Calculated properties

4H-silicon carbide, C–C complex (C_{Si}–Cᵢ), 4H polytype, charge +1, spin 1/2, on the quasi-cubic site of Si, about Cs symmetry, nucleus: C with 1 C at 1.52 Å and 3 Si at 1.88 to 1.98 Å, 1.52 Å from the atom with the most spin, mean of 2 alike by DD-PBE0 on HSE06 geometries -> carbon-13 contact hyperfine coupling -13.2 MHz, anisotropic ¹³C HFC A_aniso (A∥ = A_iso + 2A_aniso) 3.61 MHz, spin-up minus spin-down electron count in the atom's Voronoi cell 0.033 electrons
niobium (space group Im3̄m), Cr at an interstitial site (Crᵢ) by DFT-r2SCAN -> Bader charge on Cr -0.71 e, local magnetic moment on Cr 0 Bohr magnetons, Ω_rel 18.5 Å³, nearest Cr–Nb separation 2.21 Å
heterostructure of monolayer HfS₂ on polar monolayer CuGaP₂Se₆, √3×√3 on 1×1 cells, rotated by 30°, the polar layer strained to fit, the polar layer's dipole away from HfS2, which lies on its side without the Cu by HSE06-D3(BJ) on r²SCAN+rVV10 geometries (remark: not checked against measurements) -> V(top vacuum) − V(bottom vacuum) -0.387 V
Cu at the coincidence interface of W(001) with TiN(001), substituting on the most open W site, one solute atom per 0.80 nm², matched at 8:9 surface cells, rotated by 45°, TiN strained by -0.2% and -0.2% by DFT-r2SCAN (remark: not checked against measurements; an idealized interface, with no sites tried inside the TiN) -> ΔE_seg (bulk W substitutional reference, negative = exothermic segregation) -0.23 eV
Si₄O₅N₂-covered Si(001), O atom (bonded to 2 Si at 1.61 to 1.63 Å with an angle of 158°; 2.5 Å from the defect's centre; 0.6 Å into the amorphous Si4O5N2 from the interface) at a regular Si-Si bond with added F (charge +1; 0.9 Å into the Si from the interface) in a stack by PBEsol ΔSCF on HSE06 geometries (remark: atoms' shifts narrowly missed their lab check; one small model of the interface) -> defect-induced shift in the O 1s binding energy of the same atom 0.63 eV, initial-state part of the defect-induced O 1s BE shift (same atom, with vs. without the defect) 0.55 eV, ΔE_B^final(O 1s), screening term only, vs. the same atom without the defect 0.08 eV
amorphous In-Ga mixed oxide with a molar In-to-Ga ratio of 1:2, O atom (bonded to 3 In; to 4 In without the defect; 3.59 Å from the defect) at an O vacancy (charge 0; the missing O was bonded to 1 In and 2 Ga; nearest metals In at 1.7 Å, Ga at 1.8 Å, Ga at 2.8 Å, Ga at 3.1 Å and In at 3.3 Å) by DFT-r2SCAN (remark: such values missed their lab check; a learned potential made the glass; includes a lasting rearrangement of the glass) -> nuclear quadrupole coupling constant C_Q of ¹⁷O 4.51 MHz, η (EFG) 0.74
layered hexagonal (held flat) AlN with Sr on 25% of the cation sites and Ti on 25% of the cation sites, stress-free, one quasi-random Al24Sr12Ti12N48 cell by HSE06 on r²SCAN+rVV10 geometries (remark: not checked against measurements) -> total energy relative to the wurtzite structure 262.6 meV per formula unit
aqueous [Zr(C7H3NO4)(OH)2(H2O)2], pentagonal bipyramidal, singlet, ligand bound by 2 carboxyl O and 1 ring N; ligand, in any protonation state: dipicolinate by ωB97M-V/SMD//B3LYP-D4 with no outer waters -> minimum Wiberg bond order between Zr and a carboxyl O of the ligand 0.43, largest zirconium–carboxyl oxygen Wiberg bond order 0.46, Zr-N(ring) bond order (Wiberg) 0.36, smallest Wiberg bond order among the Zr–OH bonds 0.80, max. WBI(Zr–OH) 0.93, lowest Zr–OH2 Wiberg bond index 0.28
O_i near the a-La₂O₃/a-SiO₂ interface, 3.3 Å into the amorphous La2O3 from interface 1, bonded to 3 La + 1 O at charge 0, bonded to 4 La at charge -2 by TASK (remark: one site in one model; a metastable level in HSE06; the defect moves or rebonds away from this site; not converged with the cell's size; the same calculation in HSE06 missed its lab check) -> E(-1/-2) − E_V, with E_V of amorphous La₂O₃ 0.41 eV
tetragonal Hf₀.₅Zr₀.₅O₂ (P42/nmc) doped with nitrogen on 3.12% of the anion sites, charge-balanced by oxygen vacancies on 1.56% of the O sites, clamped to the polar phase's (001) plane at -2% biaxial strain, in its own lowest orientation, one quasi-random Hf16Zr16O61N2 cell by DFT (LDA) (remark: not checked against measurements) -> average high-frequency dielectric constant ε_∞ 5.54
bare MgO(100), ligand transfer O* + SOBr2 → O-SOBr* + Br*, which hands Br to a top Mg atom (originally bonded to 5 O), 1.41 nm² cell by ωB97M-V//r²SCAN+rVV10 (remark: not checked against measurements; the ligand ends on another atom) -> ΔE_rxn (separated reactants → product) -1.61 eV
pristine anatase TiO₂(101), surface Ti atom (bonded to 4 O, and to N of the adsorbate; 0.9 Å below the adsorbate-free surface's top heavy atom) beside the adsorbed product of the step Hf(NMe2)3* → Hf(NMe2)2* + NMe2* (earlier: Hf(NMe2)4 dissociates at its bond to NMe2), coverage 0.86 per nm² by HSE06 ΔSCF on r²SCAN+rVV10 geometries (remark: its lab check passed, but had no case like this; its calibration, in a metal, may not carry over; the product may have lower forms; less sure, as electrons probably drifted into a level that the hole pulls down; less sure for a transition metal in a compound) -> binding energy E_b of the titanium 2p3/2 level with respect to the vacuum level of the surface without adsorbates (calibrated to one measured line) 462.77 eV
(101)-oriented alpha-cristobalite SiO₂ with 4.9 Q3 Si-OH surface sites per nm², band of the C-C stretch of CH bonded to two C and Hf (mixed with the bend of CH bonded to two C and Hf; the 2nd highest in wavenumber of 3 such; 6 modes per cell) at the reacting site after the step O-H* + Hf(MeCp)2Me(OMe) → O-Hf(MeCp)2Me* + MeOH, 1.6 nm² cell by DFT-PBEsol (remark: not checked against measurements; the product may have lower forms) -> infrared intensity per cell for polarization perpendicular to the surface 4.1 km/mol
CH₂CCHNH₂* dissociating to CH₂CCHNH* + H* on Al/Cu-terminated θ-CuAl₂(101) by RPBE//rev-vdW-DF2 -> reaction barrier measured from the adsorbed reactant 0.86 eV, transition-state energy relative to the gas-phase reactant -0.27 eV
β-silicon nitride, Al–Si complex (Al_{Si}–Si_{N}), on the N site with 3 Si neighbours at a mean 1.74 Å, net spin 1 μB at charge -1 and 0 μB at charge -2 by HISS (remark: one charge is never the lowest (negative U); the pair isn't bound at some charges) -> mass-weighted atomic displacement between the relaxed -1 and -2 charge states 3.83 amu^½ Å, largest single-atom relaxation between charge states -1 and -2 0.57 Å
bare (010) face of beta-Ga₂O₃, Si atom (in SiH3; bonded to 3 H, and to O of the surface) of reacted SiH4 (split into SiH3 (on O) and H (on Ga)), coverage 0.73 per nm² by r²SCAN+rVV10 (remark: the surface is metastable, as it has a lower form; other products may be lower) -> shortest Si–H bond length 1.48 Å, maximum Si–H bond length 1.49 Å, length of the Si-O bond to the substrate 1.67 Å, height above the topmost non-hydrogen atom of the adsorbate-free surface 1.5 Å
a free-standing (001) film of 8 cation layers cut from tetragonal (P42/nmc) Hf0.5Zr0.5O2, indexed on a 3.6 × 3.6 × 5.2 Å cell, Hf and Zr in alternate planes, with 2 × (O replaced by 2 F) on each face per 26 Å² cell by PBEsol on r²SCAN+rVV10 geometries (remark: not checked against measurements; it may have no barrier to the lower form; only metastable) -> surface energy γ (mean of both faces, relative to the crystal and free HF and H2O at 0 K) -0.76 J m-2, energy with respect to the bulk monoclinic (P21/c) phase and isolated HF and H₂O molecules at 0 K -46.2 meV per cation, energy of the exchange reaction between the bare film and HF, evolving H₂O, per O replaced by 2 F (negative if exothermic) -1.729 eV, magnitude of the vacuum-level step across the film 0.04 eV
ZrCl4 adsorbed on bare rutile GeO2(110), coverage 0.93 per nm², intact by HSE06-D3//r²SCAN+rVV10 (remark: not checked against measurements; depends on the slab's thickness) -> adsorption energy (negative if bound) -2.56 eV
h-boron nitride, Al–C complex (Al_{B}–C_{B}), at the measured lattice, charge 0, spin 1/2, about C1 symmetry by DFT-HSE06 -> spin population summed over all Al atoms 0.02 electrons, spin population summed over all B atoms 0.29 electrons, spin population summed over all C atoms 0.54 electrons, spin population summed over all N atoms 0.16 electrons
cation-anion co-doped HfO₂ (Al on 3.12% of metal sites, H on 1.56% of anion sites) in the antipolar orthorhombic Pbca phase, stress-free, one quasi-random Hf31AlO63H cell by r²SCAN+rVV10 -> V per cation 32.60 Å³
fluorine replacing one host atom in the outermost plane of the ruthenium (101̄1) surface, F relaxes off the site by rev-vdW-DF2 (remark: this method missed its lab check on pure metals) -> substitutional formation energy E_f (μ_F from gaseous HF minus 1/2 H₂, μ_Ru from bulk solid Ru) 0.19 eV, energy of segregation from the corresponding site 4.4 Å deep to this site (negative if favorable) -4.27 eV
scandium trialuminide (space group Pm3̄m), L12 structure, under a constant hydrostatic pressure of 8 GPa, in shear on (111) along [11-2], other stresses relaxed, stress and strain counted from the hydrostatic state by DFT-r2SCAN -> volume strain ε_V under 19.5% applied shear strain 1.7 %, volume strain ε_V under 21% applied shear strain 1.9 %, volume strain ε_V under 21.9% applied shear strain 2.0 %, volume strain ε_V under 22.8% applied shear strain 2.1 %, volume strain ε_V under 24.5% applied shear strain 2.2 %
wz-AlN:Zn,Zr with 16.7% Zn and 16.7% Zr as percentages of all cation sites, (0001) film at -3% biaxial strain, one quasi-random Al32Zn8Zr8N48 cell, uniform polarization reversal through the layered hexagonal structure by DFT (LDA) (remark: not checked against measurements) -> ferroelectric switching barrier 487.5 meV per formula unit, relative energy of the reversed state (initial state = 0, dopants not redistributed) -7.3 meV per formula unit, P_s = ΔP/2 along the c axis 137.5 μC/cm2
tantalum nitride (space group P6̄2m), Na diffusing by the vacancy mechanism, on Ta's site, paired with a vacancy of Ta by PBEsol on r²SCAN geometries (remark: the same calculation in r2SCAN missed its lab check; may not be converged with the cell's size) -> extrinsic diffusion activation energy (fixed vacancy concentration) 4.61 eV